First-principles data

[DFT-PBEsol] Ca₂Ag (I4/mmm): mean atomic volume = 29 Å3/atom